Computed values

r2SCAN run on Ti₄WGe₃ (titanium tungsten germanide) (space group I4/mcm), (1 0 1) surface plane, 11.3 Å slab finished: density of states within about 0.2 eV of the Fermi level = 0.800 states/eV per atom
GAM run on intermetallic PtCu₃ (space group I4/mmm), (1 0 0) surface plane, 5.6 Å slab finished: density of states within about 0.2 eV of the Fermi level = 0.306 states/eV per atom
r2SCAN run on intermetallic VMoRu (space group P4/nmm), (1 0 0) surface plane, 7.5 Å slab finished: density of states within about 0.2 eV of the Fermi level = 0.899 states/eV per atom
HSE06 run on intermetallic PdAl₂ (space group Fm3̄m), (1 1 0) surface plane, 10.4 Å slab finished: density of states within about 0.2 eV of the Fermi level = 0.368 states/eV per atom
PBEsol run on Ta3W3Mo (space group R3m) finished: density of states within about 0.2 eV of the Fermi level = 0.584 states/eV per atom, shear modulus (Hill average) = 94.77 GPa, Young's modulus (Hill average) = 254.2 GPa, elastic constant C11 = 392.4 GPa, elastic constant C12 = 198.1 GPa, elastic constant C13 = 212.3 GPa
HSE06 run on intermetallic BaSr₂Zn (space group P4/mmm), (1 1 0) surface plane, 8.4 Å slab (remark: doubtful) finished: density of states within about 0.2 eV of the Fermi level = 0.939 states/eV per atom
BLYP run on Nb₂AuC (niobium gold carbide) (space group R3m), (112̄0) surface plane, 4.7 Å slab finished: density of states within about 0.2 eV of the Fermi level = 0.726 states/eV per atom
BLYP run on intermetallic BaPdAg₂In₄ (space group R3̄m), (101̄0) surface plane, 4.0 Å slab finished: density of states within about 0.2 eV of the Fermi level = 0.668 states/eV per atom
r2SCAN run on LaAu2 (space group Imma), (110) surface, 5.9 Å film finished: density of states within about 0.2 eV of the Fermi level = 0.771 states/eV per atom
PBEsol run on intermetallic Ta₃Mo (space group Pmma), (1 0 0) surface plane, 9.2 Å slab finished: density of states within about 0.2 eV of the Fermi level = 1.045 states/eV per atom
r2SCAN run on YCuSi (space group P63/mmc), (11-20) surface, 10.2 Å film finished: density of states within about 0.2 eV of the Fermi level = 0.357 states/eV per atom
HSE06 run on intermetallic NbRuCo, (112̄0)-oriented film, ~8 Å thick finished: density of states within about 0.2 eV of the Fermi level = 0.507 states/eV per atom
HSE06 run on Ti₅Si (titanium silicide) (space group R32), (101̄0) surface plane, 5.7 Å slab finished: density of states within about 0.2 eV of the Fermi level = 0.612 states/eV per atom
HSE03 run on Ti5Te (space group Cmmm), (100) surface, 4.0 Å film finished: density of states within about 0.2 eV of the Fermi level = 0.981 states/eV per atom
vdW-DF-cx run on Na₆CdGe₂ (sodium cadmium germanide) (space group C2/m), (0 1 0) surface plane, 7.8 Å slab finished: density of states within about 0.2 eV of the Fermi level = 0.390 states/eV per atom
mBEEF run on intermetallic BaMgAuZn (space group R3m), (112̄0) surface plane, 4.7 Å slab finished: density of states within about 0.2 eV of the Fermi level = 0.623 states/eV per atom
HSE06 run on Sc₄Bi₂O (scandium bismuth oxide) (space group I4/mmm) finished: density of states within about 0.2 eV of the Fermi level = 0.533 states/eV per atom
PBEsol run on intermetallic Co₄PtNi₃ (space group R3m), (112̄0) surface plane, 5.1 Å slab finished: density of states within about 0.2 eV of the Fermi level = 1.346 states/eV per atom, spin polarisation near the Fermi level = -72.97 %, largest spin moment on one atom = 1.951 μB
HSEsol run on MnFe2CoNi2 (space group P4mm), (110) surface, 5.2 Å film finished: density of states within about 0.2 eV of the Fermi level = 0.264 states/eV per atom, largest spin moment on one atom = 4.171 μB
r2SCAN run on VWMoGe₆ (vanadium tungsten molybdenum germanide) (space group Fmm2) finished: density of states within about 0.2 eV of the Fermi level = 0.366 states/eV per atom
PBEsol run on Fe8Ni (space group I4/mmm), (110) surface, 11.9 Å film finished: density of states within about 0.2 eV of the Fermi level = 1.098 states/eV per atom, spin polarisation near the Fermi level = -25.45 %, largest spin moment on one atom = 2.716 μB
PBEsol run on InGeTe₃ (space group P2₁/m) finished: density of states within about 0.2 eV of the Fermi level = 0.357 states/eV per atom
r2SCAN run on intermetallic Ti₄Ru₅Ga (space group P4/mmm), (1 1 0) surface plane, 8.6 Å slab finished: density of states within about 0.2 eV of the Fermi level = 0.659 states/eV per atom
PBEsol run on TaNbCN (space group P3m1), (112̄0) surface plane, 8.9 Å slab finished: density of states within about 0.2 eV of the Fermi level = 0.571 states/eV per atom